First-principles data

| Formula | Symmetry | System | Theory | Remark | Result |
|---|---|---|---|---|---|
| MgZn3O4 | Cm | interstitial Mg, in the growth that favours it most | r²SCAN with HSE06 band edges | further charges may be stable | formation energy (charge +2, Fermi level at VBM) -1.85 eV; formation energy (charge +1, Fermi level at VBM) 1.00 eV; formation energy (charge 0, Fermi level at VBM) 4.02 eV |
| scheelite-type CaMoO4 | I41/a | Mo on Ca's site, in the growth that favours it most | r²SCAN with HSE06 band edges | further charges may be stable | formation energy (charge +4, Fermi level at VBM) -6.66 eV; formation energy (charge +3, Fermi level at VBM) -5.45 eV; formation energy (charge +2, Fermi level at VBM) -3.48 eV; formation energy (charge +1, Fermi level at VBM) -0.69 eV; formation energy (charge 0, Fermi level at VBM) 3.29 eV; formation energy (charge -2, Fermi level at VBM) 12.89 eV |
| Te$_2$Se | P6$_3$mc, no. 186 | substitutional arsenic on the selenium site, optimal growth conditions for forming the defect | r²SCAN+rVV10 with HSE06 band edges | - | formation energy (charge +1, Fermi level at VBM) 1.09 eV; formation energy (charge 0, Fermi level at VBM) 1.36 eV; formation energy (charge -1, Fermi level at VBM) 1.37 eV |
| AgAuO$_2$ | P2$_1$/c, no. 14 | substitutional nickel on the silver site, μ$_i$ fixed by the host's decomposition phases | r²SCAN with HSE06 band edges | - | formation energy (charge +1, Fermi level at VBM) 1.39 eV; formation energy (charge 0, Fermi level at VBM) 2.36 eV; formation energy (charge -1, Fermi level at VBM) 4.45 eV |